## Cd0.25Mg0.75S0.625Se0.375/In0.5Ga0.5As heterostructure, coherently strained to (110)-oriented InP
HSE06 with spin–orbit coupling results
remark: this method failed a lab check: barrier for electrons
conduction band offset Ec(second layer) − Ec(first layer): -0.661 eV

## Al0.5Ga0.5As0.75Sb0.25/Al0.875Ga0.125As0.3125Sb0.6875 heterostructure, coherently strained to (001)-oriented InP
HSE06 with spin–orbit coupling results
conduction band offset Ec(second layer) − Ec(first layer): 0.142 eV
valence band offset Ev(first layer) − Ev(second layer): -0.183 eV
calculated Eg(first layer): 1.359 eV
calculated Eg(second layer): 1.318 eV

## LaAl0.5Sc0.5O3/K0.5Ag0.5TaO3 heterostructure, coherently strained to (001)-oriented SrTiO3
a dielectric-dependent hybrid with spin–orbit coupling results
remark: this method failed a lab check: barrier for electrons
conduction band offset Ec(second layer) − Ec(first layer): -2.577 eV

## Al0.875Ga0.125Sb/GaSb heterostructure, coherently strained to (001)-oriented GaSb
HSE06 with spin–orbit coupling results
conduction band offset Ec(second layer) − Ec(first layer): -0.418 eV
valence band offset Ev(first layer) − Ev(second layer): -0.387 eV
calculated Eg(first layer): 1.394 eV
calculated Eg(second layer): 0.589 eV

## Ge/In0.1875Al0.8125As0.75P0.25 heterostructure, coherently strained to (110)-oriented Ge
HSE06 with spin–orbit coupling results
remark: this method failed a lab check: barrier for electrons
conduction band offset Ec(second layer) − Ec(first layer): 0.047 eV

## Al0.6875Ga0.3125N/In0.125Ga0.875N heterostructure, coherently strained to (0001)-oriented GaN
HSE06 with spin–orbit coupling results
conduction band offset Ec(second layer) − Ec(first layer): -1.170 eV
calculated Eg(first layer): 4.447 eV
calculated Eg(second layer): 2.746 eV

## PbZr0.25Ti0.75O3/K0.5Ag0.5NbO3 on SrTiO3(001)
a dielectric-dependent hybrid with spin–orbit coupling results
remark: this method failed a lab check: barrier for electrons
conduction band offset Ec(second layer) − Ec(first layer): -0.462 eV

## Zn0.1875Cd0.8125S/Al0.4375Ga0.5625P0.875Sb0.125 heterostructure, coherently strained to (110)-oriented Ge
HSE06 with spin–orbit coupling results
remark: this method failed a lab check: barrier for electrons
conduction band offset Ec(second layer) − Ec(first layer): 0.668 eV

## Ge/Si0.1875Ge0.75Sn0.0625 heterostructure, coherently strained to (001)-oriented Ge
HSE06 with spin–orbit coupling results
conduction band offset Ec(second layer) − Ec(first layer): 0.037 eV
valence band offset Ev(first layer) − Ev(second layer): 0.062 eV
calculated Eg(first layer): 0.716 eV
calculated Eg(second layer): 0.815 eV

## In0.5Al0.375Ga0.125As0.4375Sb0.5625/InAs heterostructure, coherently strained to (001)-oriented GaSb
HSE06 with spin–orbit coupling results
conduction band offset Ec(second layer) − Ec(first layer): -0.768 eV
valence band offset Ev(first layer) − Ev(second layer): 0.222 eV
calculated Eg(first layer): 0.808 eV
calculated Eg(second layer): 0.263 eV

## InAs0.5P0.5/InAs0.875P0.125 heterostructure, coherently strained to (110)-oriented InAs0.875P0.125
HSE06 with spin–orbit coupling results
conduction band offset Ec(second layer) − Ec(first layer): -0.108 eV
valence band offset Ev(first layer) − Ev(second layer): -0.121 eV
calculated Eg(first layer): 0.648 eV
calculated Eg(second layer): 0.419 eV

## AlN/Al0.5Ga0.5N heterostructure, coherently strained to (10−10)-oriented Al0.5Ga0.5N
HSE06 with spin–orbit coupling results
conduction band offset Ec(second layer) − Ec(first layer): -0.678 eV
calculated Eg(first layer): 5.472 eV
calculated Eg(second layer): 4.316 eV